Simulation summary

transgranular (lattice) diffusion of Ti in fcc Rh by RPBE (remark: the same calculation in r2SCAN missed its lab check) => activation energy including any defect formation 3.46 eV
NaCl-type GaN with 8.33% Be and 8.33% Sn substitution on the cation sublattice, unstressed, disorder represented by a single Ga40Be4Sn4N48 quasirandom cell by r2SCAN+rVV10 (remark: the same calculation in HSE06 missed its lab check) => computed band gap (counting any defect levels) 1.51 eV
β-gallia (space group C2/m), substitutional gold impurity at the gallium site, neutral defect on the octahedrally coordinated Ga site by HSE06 => on-site force constant of Au (softest direction) 16.8 eV/Å², on-site force constant of Au (intermediate direction) 39.2 eV/Å², on-site force constant of Au (stiffest direction) 40.7 eV/Å²
hafnium mononitride (HfN) (space group Fm-3m), solute V atoms, element-rich limits at μ_i = μ_i(pure element) or where a vacancy formation energy reaches zero, other compounds neglected by RPBE on r2SCAN geometries (remark: the same calculation in r2SCAN missed its lab check) => equilibrium activation energy of diffusion by Hf vacancies, from its most stable site (Hf-rich) 4.16 eV, equilibrium activation energy of diffusion by Hf vacancies, from its most stable site (N-rich) 3.39 eV
reaction Mo(HN(CH3)2)(N(CH3)2)3(NH2)* → Mo(N(CH3)2)3(NH2)* + HN(CH3)2* on Mo/N-terminated β-Mo2N(001) by optB88-vdW//rev-vdW-DF2 (remark: the same calculation in rev-vdW-DF2 missed its lab check; the barrier may be too low, as DFT didn't follow the whole path) => activation barrier from the adsorbed reactant 0.70 eV
thermal ALD of Mo5Si3 on Si-terminated Mo5Si3(110) using MoCl5, SiHCl3 and H2 in sequence, doses: 10 Pa for 2 s then 100 Pa for 10 s then 100 Pa for 10 s, with 5 s purges by a mean-field microkinetic model on RPBE//rev-vdW-DF2 (worse than guessing on published processes) (remark: this model missed its lab check; some by-products' volatility is assumed; saturation is unsure, as dense layers rebuild the surface; no growth of Mo5Si3, with solid MoCl2 favoured; that may be false, as this functional puts deposition too far uphill; not yet steady) => net Mo growth per cycle (100 °C) 0.00 atoms/nm², net Si growth per cycle (100 °C) -0.0050 atoms/nm²
substitutional N on an O site near the amorphous Al2O3/amorphous InGaZnO4 interface, 0.4 Å deep in the a-Al2O3 layer measured from interface 2, bonded to 2 Al and 2 In by r²SCAN (remark: one site in one model; a metastable level in HSE06; the glass itself may hold the carrier; includes a wider rearrangement of the stack; not converged with the cell's size; an unsure charge correction; the same calculation in HSE06 missed its lab check) => transition level above valence band of amorphous InGaZnO4 (+4/+3) 1.11 eV
NH2 on GaN(0001) with a 3/4-monolayer H termination on surface Ga (25% of top Ga uncapped), coverage 0.95 per nm², reacted: NH3 (with H from the surface, on Ga) by rev-vdW-DF2//r2SCAN+rVV10 (remark: not checked against measurements; the slab has an unscreened polarization field; other products may be lower) => reactive adsorption energy from the gas (negative if exothermic) -3.18 eV
the reaction Mo(cyclo[CCHCHCHCH])* → Mo* + cyclo[CCHCHCHCH]* on Si-terminated hexagonal MoSi2(10-11) by r2SCAN+rVV10//rev-vdW-DF2 (remark: this method puts whole depositions too far uphill) => reaction energy (each species adsorbed separately) 1.87 eV
the gas-phase dissociative ionization e⁻ + YCp2H → YCpH⁺ + Cp + 2 e⁻ by PBE0-D3(BJ)//ωB97X-D3(BJ) (remark: not checked against measurements) => thermochemical threshold energy at 0 K 9.88 eV
the reaction Mo(C6H6)2* → Mo(C6H6)* + C6H6* on Mo(321) precovered with 10.8 H per nm², 1.67 nm² cell by harmonic transition-state theory on r2SCAN+rVV10//rev-vdW-DF2 (remark: the same calculation in rev-vdW-DF2 missed its lab check on clean surfaces' barriers; an adsorbate's ring lies on the surface, and has nearly left its metal; no saddle, and the path may rise further; may be too fast, as any rise to the separated fragments isn't counted) => log10 of the forward rate constant in s⁻¹ (200 °C) 8.9, log10 of the forward rate constant in s⁻¹ (300 °C) 9.6, log10 of the forward rate constant in s⁻¹ (400 °C) 10.2
the gas-phase dissociative ionization e⁻ + NbF5(thf) → NbF5⁺ + THF + 2 e⁻, thf: tetrahydrofuran by ωB97M-V//ωB97X-D3(BJ) (remark: not checked against measurements) => thermochemical threshold energy at 0 K 14.41 eV
niobium disilicide (NbSi2) (space group P6_222), C40 structure, uniaxial tension along [0001], all other stress components relaxed by r²SCAN (remark: past the first instability in r2SCAN) => true tensile stress (at 17.5% tensile strain) 36.4 GPa, true tensile stress (at 20% tensile strain) 36.8 GPa, true tensile stress (at 22.5% tensile strain) 36.0 GPa
Ni2Si (space group Pnma), interstitial Si by RPBE (remark: the same calculation in r2SCAN missed its lab check on diffusion in compounds; its lowest form is Si on Ni's site plus Ni interstitial) => saddle-point energy relative to the unreconstructed defect (along a) 0.37 eV
amorphous HfSiO4 network, reaction Hf-O + H2S → Hf-SH + H-O of one molecule with one Hf-O bond, average of 3 typical bonds by rev-vdW-DF2 on r2SCAN+rVV10 geometries (remark: the same calculation in r2SCAN+rVV10 missed its lab check on reaction energies; a learned potential made the glass; the search is unsure in glasses with a metal; many such bonds gave no path; at some sites the attacked bond doesn't fully break; at some sites it includes a lasting rearrangement of the glass) => reaction energy (from the free gas and the empty glass, negative if favourable) 0.93 eV
tantalum trialuminide (TaAl3) (space group I4/mmm), D0₂₂ structure, uniaxial compression along [110], other stresses relaxed by r²SCAN (remark: past the first instability in r2SCAN) => transverse strain (along [001], at 14% compressive strain) 2.5 %, transverse strain (along [001], at 16% compressive strain) 2.8 %, transverse strain (along [001], at 18% compressive strain) 3.2 %, transverse strain (along [001], at 20% compressive strain) 3.5 %, transverse strain (along [001], at 22% compressive strain) 3.8 %, transverse strain (along [001], at 24% compressive strain) 4.1 %
cubic yttrium(III) oxide, hydrogen–fluorine complex (H_i–F_O), charge 0, C1 symmetry, local vibrational mode: the 2nd highest of 3 by r²SCAN => harmonic wavenumber 1116 cm-1, harmonic wavenumber (80-site cell, one k-point) 1134 cm-1, harmonic wavenumber (D in place of the defect's H) 802 cm-1
monoclinic hafnium dioxide, hydrogen–scandium complex (H_i–Sc_Hf), charge -1, spin 1/2, about C1 symmetry, nucleus: Hf with 7 O at 2.08 to 2.24 Å, 3.34 Å from the atom with the most spin by DD-PBE0 on HSE06 geometries (remark: hardly checked against measurements for such a metal; this charge is never the stable one; the orbital term is left out, and may be large; the isotropic part lacks core polarization) => isotropic ¹⁷⁷Hf hyperfine coupling a -12.9 MHz, axial ¹⁷⁷Hf hyperfine coupling b (A∥ = a + 2b) 4.63 MHz
reaction of TiI4 with CH3SH to form Ti(CH3S)I3 and HI in the gas phase by ωB97M-V//ωB97X-D3(BJ) (remark: this method missed its lab check on activation energies) => activation enthalpy at 298 K (from separated reactants, singlet path) 76.3 kJ/mol
hydroxylated wurtzite ZnO(0001), with 5.6 bridging OH per nm², C atom (bonded to 3 H and N; one of 4 alike) of intact adsorbed SiMe2(NMe2)2, coverage 0.92 per nm² by PBEsol ΔSCF on r2SCAN+rVV10 geometries (remark: not checked against measurements; the slab has an unscreened polarization field; a bond of the surface opens) => core-level C 1s binding-energy shift (relative to C bonded to 3 H and N in gaseous SiMe2(NMe2)2) -2.11 eV
an extra Rh atom in amorphous Al3O3N, charge -1, Fermi level at mid-gap, mean over cells' lowest sites by r²SCAN (remark: not checked against measurements; a learned potential made the glass) => solution energy (against bulk Rh) 3.58 eV, solution energy (against a free Rh atom) -1.83 eV
rock-salt MgO with 4 B for Mg and 2 Mg vacancies per 16 formula units, lowest-energy arrangement identified, zero stress, space group Cm (No. 8) by GGA-PBEsol (remark: not checked against measurements; the rock-salt cell is partly reconstructed) => lowest zone-center optical phonon (30-atom cell, no LO-TO splitting) 149 cm-1, highest zone-center optical phonon (30-atom cell, no LO-TO splitting) 1358 cm-1
surface step Ti(CH3)Cl3* + H* → TiCl3* + CH4* on the Al-terminated Al3Ti(110) surface carrying 17.1 preadsorbed H per nm², A = 1.4 nm² by RPBE//rev-vdW-DF2 (remark: the layer rearranges into a higher form than its reference, and a lower one may exist; the search may have missed a lower arrangement of the layer) => activation barrier from the separately adsorbed reactants 1.09 eV
rhodium silicide (RhSi) (space group Pnma), unsupported 0.46-nm-thick nanosheet with (010) faces, made, 3-layer slab at 300 K, current in the [100] direction by r²SCAN (remark: not checked against measurements; magnetic here, unlike the bulk, perhaps spuriously; functionals differ widely on its moments) => ballistic conductance per width (Fermi level shifted by -0.2 eV) 1.81 G₀/nm, ballistic conductance per width (Fermi level shifted by -0.1 eV) 2.20 G₀/nm, ballistic conductance per width (Fermi level shifted by +0.1 eV) 3.76 G₀/nm, ballistic conductance per width (Fermi level shifted by +0.2 eV) 3.64 G₀/nm
H diffusing along the (11-21)[1-100] STGB of hcp Ti by r²SCAN (remark: this method missed its lab check) => segregation energy from its most stable site in bulk Ti (negative if bound) 0.03 eV
2H-aluminum nitride, substitutional antimony impurity at the nitrogen site, charge +3, spin 3/2, about C3v symmetry, nucleus: N with 4 Al at 1.83 to 1.92 Å, 3.17 Å from the atom with the most spin, mean of 6 alike by HSE06 (remark: the ground state is unsure) => isotropic ¹⁴N hyperfine coupling a 3.37 MHz, axial ¹⁴N hyperfine coupling b (A∥ = a + 2b) 1.54 MHz, net spin on the atom (in its Voronoi cell) 0.084 electrons, net s spin on the atom (in its PAW sphere) 0.005 electrons, net p spin on the atom (in its PAW sphere) 0.058 electrons
reaction HfCp2Cl2* + SiI3* → HfCp2Cl* + SiClI3* on Si-terminated HfSi(210) (axes b < c < a) by optB88-vdW//rev-vdW-DF2 (remark: this method puts whole depositions too far uphill; an adsorbate has partly split; a pose with a barely broken bond is lower) => reaction energy (each species adsorbed separately) 0.90 eV
the reaction AlI3* → AlI2* + I* on Al-terminated θ-CuAl2(001) precovered with 2.2 dmap per nm², 1.83 nm² cell, dmap: 1-dimethylamino-2-propoxide by optB88-vdW//rev-vdW-DF2 (remark: the same calculation in rev-vdW-DF2 missed its lab check on clean surfaces' barriers; the surface itself rearranges) => activation barrier from the adsorbed reactant 0.18 eV
aqueous oxidation of the Si-H bond of Si(OSiH3)(SiH3)2-H (a cluster model of silicon's native oxide) by H2O2 with F⁻, multi-step oxidation pathway, 3 extra explicit waters, 1 mol L⁻¹ pre-associated etchant by PBE0-D3(BJ)/SMD//B3LYP-D4 (remark: this method missed its lab check; the change with temperature is unreliable) => log10 of the Eyring rate per bond in s⁻¹ (80 °C, 1 mol/L of preassociated etchant) -0.9
titanium disilicide (TiSi2) (space group Cmcm), calcium diffusing by the vacancy mechanism, on the Si site, paired with a V_Si, axes a < c < b by r²SCAN => Bader charge of Ca (in the lowest state) 1.15 e, magnetic moment of Ca (in the lowest state) 0 μB, relaxation volume (in the lowest state) 6.8 Å³, shortest Ca-Ti distance (in the lowest state) 2.65 Å, shortest Ca-Si distance (in the lowest state) 2.81 Å
gaseous ZrCl3(OtBu), name: (tert-butoxo)trichlorozirconium by G0W0@ωB97X-D3(BJ)//ωB97X-D3(BJ) (remark: not checked against measurements) => binding energy of occupied level 1 (counted from the highest, with levels of like energy grouped) 11.2 eV, binding energy of occupied level 2 (counted from the highest, with levels of like energy grouped) 11.5 eV, binding energy of occupied level 3 (counted from the highest, with levels of like energy grouped) 11.9 eV, binding energy of occupied level 4 (counted from the highest, with levels of like energy grouped) 12.1 eV, binding energy of occupied level 5 (counted from the highest, with levels of like energy grouped) 12.5 eV, binding energy of occupied level 6 (counted from the highest, with levels of like energy grouped) 12.9 eV
wet chemical oxidation of the Si-Si bond in silicon (cluster model SiH(SiH3)2-SiH3) by aqueous HO2⁻, multistep oxidation in 1 M etchant with 6 extra explicit solvent waters by ωB97M-V/SMD//B3LYP-D4 (remark: this method missed its lab check) => Gibbs energy barrier at 25 °C (largest rise from the reactants or any minimum reached first) 60.9 kJ/mol, log10 of the Eyring rate per bond in s⁻¹ (25 °C, 1 mol/L of etchant) 2.1, log10 of the second-order Eyring rate constant per bond in L mol⁻¹ s⁻¹ (25 °C, dilute limit) 2.1